{"formula": "bimolecular surface reaction of N(CH₃)₂ and CH₃OH adsorbates to HN(CH₃)₂ and CH₃O adsorbates on the (110) face of molybdenum", "xc": "r2SCAN+rVV10//rev-vdW-DF2", "remark": "the same calculation in rev-vdW-DF2 missed its lab check", "energy barrier measured from the isolated adsorbed reactants [eV]": 0.47}
{"formula": "the reaction H2O* + Cl* → HCl* + OH* on Rh(211)", "xc": "RPBE//rev-vdW-DF2", "remark": "freeing the products takes more than this barrier; a reactant or product has no intact minimum", "energy barrier measured from the isolated adsorbed reactants [eV]": 1.22}
{"formula": "surface step CH₂C* + O* → CHC* + OH* on the (10-11) face of ruthenium", "xc": "rev-vdW-DF2", "remark": "this method missed its lab check", "energy barrier measured from the isolated adsorbed reactants [eV]": 1.29}
{"formula": "the reaction CH2CCH2* + O* → CH2CCH* + OH* on Ir(111)", "xc": "optB88-vdW//rev-vdW-DF2", "remark": "the same calculation in rev-vdW-DF2 missed its lab check", "energy barrier measured from the isolated adsorbed reactants [eV]": 1.43}